Calculated properties

When a (31-1) slab of Zr2Tc2C3 in C2/m is calculated with RPBE (remark: on (31−1), C next to C and Tc, O to Tc and Zr), the E_ads(dissociated CO, adjacent fragments, RPBE) is -1.11 eV.

We ran RPBE on a (112) slab of Mn2Co2Ni2SnGe in P-4m2 (remark: on (112), next to Co, Mn and Ni) and found that its E_ads(dissociated CO, adjacent fragments, RPBE) is -0.79 eV.